At the HSE06 level, Nb6WC2N5 (P1) shows a N(E) within ~0.4 eV of EF of 0.265 states/eV per atom.
At the r2SCAN level, MnMoP2 (manganese molybdenum phosphide) (P6_3/mmc) shows a N(E) within ~0.4 eV of EF of 0.486 states/eV per atom, a degree of spin polarisation around EF of -32.53 % and a largest on-site spin moment of 2.555 Bohr magnetons.
According to r2SCAN, a Hf atom occupying a Sc lattice site (HfSc) (10-fold site) in Sc3FeSi3 (scandium iron silicide) (C2/m) (on 1 of 18 sublattice sites) has a N(E) within ~0.4 eV of EF of 0.573 states/eV per atom.
At the PBEsol level, a Mn atom occupying a Fe lattice site (MnFe) (10-fold site) in Fe6B2Si (Immm) (on 1 of 24 sublattice sites) (remark: doubtful: the cells may be in different spin or electronic states, so their differences needn't come from the stated change) shows a N(E) within ~0.4 eV of EF of 1.018 states/eV per atom, a degree of spin polarisation around EF of -6.52 %, a M_tot per cell of 27.33 Bohr magnetons and a largest on-site spin moment of 1.797 Bohr magnetons.
At the HSE06 level, the neutral Nb self-interstitial (Nb_{i}) in LaNbSi3 (lanthanum niobium silicide) (P6_3/mmc) (30-atom supercell) shows a N(E) within ~0.4 eV of EF of 0.328 states/eV per atom.
At the OFR2 level, a neutral Nb vacancy in Nb2Sn (I4/mmm) (27-atom cell) shows a N(E) within ~0.4 eV of EF of 0.602 states/eV per atom.
At the r²SCAN+D3(BJ) level, a neutral O interstitial (O_{i}) in ScHf3N2 (scandium hafnium nitride) (P-3m1) (36-atom supercell) shows a N(E) within ~0.4 eV of EF of 0.578 states/eV per atom.
At the r2SCAN level, Zr substituting for Ca in CaRuNiSi2 (I-4m2) (1 in 5) shows a N(E) within ~0.4 eV of EF of 0.415 states/eV per atom.
According to HSEsol, an Ag atom occupying a Mg lattice site (AgMg) in ordered CaMg0.5Zn1.5 (P6_3/mmc) (on 1 of 6 sublattice sites) has a N(E) within ~0.4 eV of EF of 0.434 states/eV per atom.
According to r2SCAN, Hg substituting for Zn in Ni6Zn2N (P4/mmm) (1 in 8) has a N(E) within ~0.4 eV of EF of 0.736 states/eV per atom.
At the HSE06 level, Pt8CuAg (P4/m) shows a N(E) within ~0.4 eV of EF of 0.631 states/eV per atom and an energy of mixing ΔE_mix (reference states: Pt4Cu and Pt4Ag, both in space group I4/m) of 1.583 meV atom⁻¹.
According to r2SCAN, a Cl atom occupying a F lattice site (ClF) in SrAuF4 (strontium gold fluoride) (I4/mcm) (on 1 of 16 sublattice sites) has a N(E) within ~0.4 eV of EF of 0.443 states/eV per atom.
According to OFR2, Sr2ZrAlO6 (Fm-3m) has a N(E) within ~0.4 eV of EF of 0.482 states/eV per atom.
At the r2SCAN level, a neutral Rh-on-Al antisite defect (RhAl) (next to 5 Al) in Ba-Rh-Al compound BaRhAl6 (P4/mmm) (32-atom supercell) shows a N(E) within ~0.4 eV of EF of 0.426 states/eV per atom.
At the r²SCAN+SOC level, a Pt atom occupying a Ge lattice site (PtGe) in Y5Ge3 (yttrium germanide) (P6_3/mcm) (on 1 of 12 sublattice sites) shows a N(E) within ~0.4 eV of EF of 0.585 states/eV per atom.
According to r2SCAN, a neutral Sn interstitial in SnGe13 (P1) (28-atom cell) (remark: doubtful: a label or description may not fit the structure that was computed) has a N(E) within ~0.4 eV of EF of 0.138 states/eV per atom.
According to r²SCAN+rVV10, V4NiGaC2 (P-6m2) has a N(E) within ~0.4 eV of EF of 0.587 states/eV per atom.
According to PBEsol, Ca2Y3S6 (C2/m) (remark: doubtful) has a N(E) within ~0.4 eV of EF of 0.228 states/eV per atom.
According to optPBE-vdW, the Mo-W-Pt-Cu compound Mo2WPt6Cu3 (Cmmm) has a N(E) within ~0.4 eV of EF of 0.598 states/eV per atom and an energy of mixing ΔE_mix (reference states: WPt2Cu and MoPt2Cu, both in space group P4/mmm) of -1.556 meV atom⁻¹.
At the LAK level, SrNbO3 (I4/mcm) shows a N(E) within ~0.4 eV of EF of 0.283 states/eV per atom.
According to r²SCAN+SOC, the neutral Sc self-interstitial (Sc_{i}) in Sc2Se (scandium selenide) (P-3m1) (27-atom supercell) (remark: doubtful: a label or description may not fit the structure that was computed) has a N(E) within ~0.4 eV of EF of 0.928 states/eV per atom.
According to HSE06, a neutral O interstitial (O_{i}) in Zr8CN7 (P4/mmm) (32-atom supercell) has a N(E) within ~0.4 eV of EF of 0.221 states/eV per atom.
At the r2SCAN level, Ti6Ga2C (titanium gallium carbide) (P-62m) shows a N(E) within ~0.4 eV of EF of 0.760 states/eV per atom.
At the PBEsol level, a neutral missing Ni atom (VNi) in Co-Ni-Cu compound Co2Ni3Cu (P-3m1) (36-atom supercell) shows a N(E) within ~0.4 eV of EF of 1.239 states/eV per atom, a degree of spin polarisation around EF of -62.85 %, a M_tot per cell of 29.77 Bohr magnetons and a largest on-site spin moment of 1.740 Bohr magnetons.